Calculated properties

At the HSE06 on r2SCAN geometries level, a Zn atom (bonded to 4 O; 3.02 Å from the defect) at interstitial H (charge -1; as a hydroxyl; nearest metals Zn at 2.4 Å, Zn at 2.6 Å, Zn at 2.7 Å, Zn at 2.9 Å and Zn at 3.0 Å) in amorphous In-Zn mixed oxide with a molar In-to-Zn ratio of 1:5 (remark: such values missed their lab check; a learned potential made the glass; it may ionize in a larger cell; metals trap two of the electrons, and in HSE06 such forms are almost never as stable as charge +1) shows a quadrupole coupling C_Q of ⁶⁷Zn of 14.2 MHz.
According to HSE06 on r2SCAN geometries, a Zn atom (bonded to 4 O; to 5 O without the defect; 2.65 Å from the defect) at interstitial H (charge -1; as a hydroxyl; nearest metals Zn at 2.4 Å, Zn at 2.6 Å, Zn at 2.6 Å, Zn at 2.6 Å and Zn at 2.7 Å) in amorphous Ga-Zn mixed oxide with a molar Ga-to-Zn ratio of 1:2 (remark: such values missed their lab check; a learned potential made the glass; metals trap two of the electrons, and in HSE06 such forms are almost never as stable as charge +1; includes a lasting rearrangement of the glass) has a quadrupole coupling C_Q of ⁶⁷Zn of 24.8 MHz.
At the LAK on r2SCAN geometries level, a Zn atom (with a share of the trapped electrons; neighbours O at 1.95 and 1.97 Å; H at 1.61 Å; nearest metal In at 2.63 Å; 1.61 Å from the defect) at an O vacancy holding one H (charge -1; as H on metal; the missing O was bonded to 2 In and 2 Zn; nearest metals Zn at 1.8 Å, Zn at 2.0 Å, In at 2.1 Å, In at 2.6 Å and Zn at 3.8 Å) in a-InGaZnO4 (remark: such values missed their lab check; a learned potential made the glass; it may ionize in a larger cell; metals trap two of the electrons, and in HSE06 such forms are almost never as stable as charge +1) shows a quadrupole coupling C_Q of ⁶⁷Zn of 29.5 MHz and a field-gradient asymmetry η of 0.34.
According to HSE06 on r2SCAN geometries, a Zn atom (bonded to 5 O; to 4 O without the defect; 3.57 Å from the defect) at an O vacancy holding one H (charge -1; as H on metal; the missing O was bonded to 3 In and 1 Zn; nearest metals In at 1.8 Å, In at 2.1 Å, Zn at 2.2 Å, In at 2.3 Å and Ga at 3.2 Å) in amorphous multicomponent oxide with In, Ga and Zn cations in a mole ratio of 2:1:1 (remark: such values missed their lab check; a learned potential made the glass; it may ionize in a larger cell; metals trap two of the electrons, and in HSE06 such forms are almost never as stable as charge +1) has a quadrupole coupling C_Q of ⁶⁷Zn of -31.6 MHz.
According to HSE06 on r2SCAN geometries, a Zn atom (bonded to 4 O; 3.91 Å from the defect) at interstitial H (charge -1; as H on metal; nearest metals Zn at 1.7 Å, Zn at 1.8 Å, Zn at 1.9 Å, Zn at 2.4 Å and Ga at 3.1 Å) in amorphous multicomponent oxide with In, Ga and Zn cations in a mole ratio of 1:3:6 (remark: such values missed their lab check; a learned potential made the glass; usually not the lowest form at this charge; includes a lasting rearrangement of the glass) has a quadrupole coupling C_Q of ⁶⁷Zn of -18.0 MHz.
According to LAK on r2SCAN geometries, a Zn atom (bonded to 3 O; to 4 O without the defect; 2.31 Å from the defect) at an O vacancy with one H 2.9 Å away (charge -1; as H on metal; the missing O was bonded to 1 In, 1 Ga and 2 Zn; the metals nearest to the vacant site are Ga at 1.7 Å, In at 1.9 Å, Zn at 2.2 Å, Zn at 2.3 Å and In at 3.6 Å) in amorphous multicomponent oxide with In, Ga and Zn cations in a mole ratio of 3:2:1 (remark: such values missed their lab check; a learned potential made the glass; it may ionize in a larger cell; metals trap two of the electrons, and in HSE06 such forms are almost never as stable as charge +1) has a quadrupole coupling C_Q of ⁶⁷Zn of 42.6 MHz.
According to LAK on r2SCAN geometries, a Zn atom (bonded to 4 O; to 3 O without the defect; 2.54 Å from the defect) at interstitial H (charge -1; as a hydroxyl; nearest metals Ga at 2.4 Å, Zn at 2.5 Å, Zn at 2.5 Å, Ga at 2.6 Å and Ga at 2.7 Å) in amorphous Ga-Zn mixed oxide with a molar Ga-to-Zn ratio of 5:1 (remark: such values missed their lab check; a learned potential made the glass; metals trap two of the electrons; includes a lasting rearrangement of the glass) has a quadrupole coupling C_Q of ⁶⁷Zn of 30.7 MHz.
At the HSE06 on r2SCAN geometries level, a Zn atom (bonded to 5 O; to 4 O without the defect; 2.80 Å from the defect) at an O vacancy (charge +2; the missing O was bonded to 2 In and 2 Zn; nearest metals In at 2.4 Å, In at 2.4 Å, Zn at 2.5 Å, Zn at 2.5 Å and Zn at 2.8 Å) in amorphous In-Zn oxide (In:Zn = 1:2) (remark: such values missed their lab check; a learned potential made the glass; includes a lasting rearrangement of the glass) shows a quadrupole coupling C_Q of ⁶⁷Zn of -20.1 MHz.